Within PBE, Sn substituting for Al (5-fold site) in LaAgAl3 in I4mm (1 in 27) (remark: doubtful) is found to have a substitution energy E$_{sub}$ of 0.14 eV.

Within optB88-vdW, Cu incorporated on the Li sublattice in Hg3 Li1 in P6$_3$/mmc, #194 (biaxial ε$_∥$ = +1.2% on (0001), doping level 1/6) (remark: doubtful: it includes the strain energy of another functional's geometry) is found to have a substitution energy E$_{sub}$ of 1.49 eV.

Al incorporated on the Hg sublattice in Hg2 Te3 Zn1 in C2, #5 (on 1 of 8 sublattice sites) was studied in r²SCAN, where its substitution energy E$_{sub}$ equals 0.16 eV.

Within LDA, C incorporated on the P sublattice in Br1 P1 Ti1 in P3m1, #156 (on 1 of 9 sublattice sites) (remark: doubtful: it includes the strain energy of another functional's geometry) is found to have a substitution energy E$_{sub}$ of 2.50 eV.

Nb incorporated on the W sublattice (site 1 of 3) in ordered W$_{0.75}$Mo$_{0.25}$O$_3$ in P4, #75 (on 1 of 6 sublattice sites) was studied in r²SCAN, where its substitution energy E$_{sub}$ equals 0.45 eV.

Within PET-OMat-S (machine-learned potential), Sn incorporated on the Al sublattice (site 3 of 5) in ordered W$_{0.5}$Mo$_{0.5}$Al$_5$ in P312, #149 (on 1 of 30 sublattice sites) is found to have a substitution energy E$_{sub}$ of 1.20 eV.

Within r²SCAN, P substituting for Si in zinc-blende SiGe in F-43m (1 in 16) (remark: doubtful: it includes the strain energy of another functional's geometry) is found to have a substitution energy E$_{sub}$ of 0.70 eV.

S incorporated on the B sublattice (site 2 of 2) in B4 Nb1 Sc1 in Pmmm, #47 (on 1 of 16 sublattice sites) was studied in PBEsol (remark: doubtful: it includes the strain energy of another functional's geometry), where its substitution energy E$_{sub}$ equals 3.41 eV.

Within PBEsol, Pb incorporated on the Ga sublattice (next to 2 P and 2 Sb) in Al1 Ga2 P2 Sb1 in Imm2, #44 (biaxial ε$_∥$ = -2.25% on (001) ≡ {001}_tet, doping level 1/10) is found to have a substitution energy E$_{sub}$ of 1.93 eV.

Within r²SCAN, Ga incorporated on the Mg sublattice (4-fold site) in Al1 I1 Mg2 N2 in I$\bar{4}$m2, #119 (on 1 of 10 sublattice sites) is found to have a substitution energy E$_{sub}$ of 2.70 eV.

Te incorporated on the Cl sublattice (site 2 of 2) in As1 Cl2 K4 Na4 P1 in Pm, #6 (on 1 of 4 sublattice sites) was studied in PBEsol, where its substitution energy E$_{sub}$ equals 1.03 eV.

Within PBEsol, Ni incorporated on the Fe sublattice in Al5 Cu4 Fe1 in P4/mmm, #123 (on 1 of 4 sublattice sites) is found to have a substitution energy E$_{sub}$ of -0.31 eV.

Within PET-MAD-S 1.6+D3(BJ) (machine-learned potential), Ge incorporated on the Ga sublattice in ordered In$_{0.75}$Ga$_{0.25}$N in Cm, #8 (+1.2% biaxial strain in the (001) plane ({10-11} of the parent hexagonal lattice), 1 in 4 substituted) is found to have a substitution energy E$_{sub}$ of 0.56 eV.

Within PBEsol, Sb substituting for Te in a sheet of MoTe2 (1 in 24) is found to have a substitution energy E$_{sub}$ of 1.24 eV.

Si incorporated on the Sb sublattice in a sheet of Bi1 Ge1 Sb1 Te4 (on 1 of 4 sublattice sites) was studied in SevenNet-l3i5 (machine-learned potential), where its substitution energy E$_{sub}$ equals 0.69 eV.

Te incorporated on the Sb sublattice in Al4 As2 P1 Sb1 in Pm, #6 (on 1 of 4 sublattice sites) was studied in LAK (remark: doubtful: it includes the strain energy of another functional's geometry), where its substitution energy E$_{sub}$ equals 0.80 eV.

Within PBEsol, Sb on a lattice site in Se in P3$_1$21, #152 (on 1 of 27 sublattice sites) (remark: doubtful) is found to have a substitution energy E$_{sub}$ of -0.12 eV.

Within PBE, C substituting for As (site 2 of 5) in InGa4As5 in Cm (1 in 15) is found to have a substitution energy E$_{sub}$ of 2.39 eV.

Within PBE+D3(BJ), Li incorporated on the Cd sublattice in wurtzite CdS (on 1 of 18 sublattice sites) (remark: doubtful: it includes the strain energy of another functional's geometry) is found to have a substitution energy E$_{sub}$ of 0.08 eV.

Within vdW-DF-C09, I substituting for S (site 1 of 3) in Pt4S3Se5 in P3m1 (1 in 9) (remark: doubtful: it includes the strain energy of another functional's geometry) is found to have a substitution energy E$_{sub}$ of 0.72 eV.

Within r²SCAN, Sn incorporated on the P sublattice in Mo1 O5 P1 in P4/n, #85 (on 1 of 4 sublattice sites) (remark: doubtful: it includes the strain energy of another functional's geometry) is found to have a substitution energy E$_{sub}$ of 4.33 eV.

Within RPBE, Mo incorporated on the Nb sublattice in C3 Hf1 Nb1 Ta1 in I4mm, #107 (on 1 of 5 sublattice sites) (remark: doubtful: it includes the strain energy of another functional's geometry) is found to have a substitution energy E$_{sub}$ of 1.46 eV.

Within PBE, Hf incorporated on the Ta sublattice in P1 Ta1 in P$\bar{6}$m2, #187 (biaxial ε$_∥$ = -1.2% on (0001), doping level 1/18) is found to have a substitution energy E$_{sub}$ of -0.14 eV.

Ge incorporated on the As sublattice in As2 F12 K1 Rb1 in P$\bar{1}$, #2 (on 1 of 4 sublattice sites) was studied in r²SCAN (remark: doubtful: it includes the strain energy of another functional's geometry), where its substitution energy E$_{sub}$ equals 1.83 eV.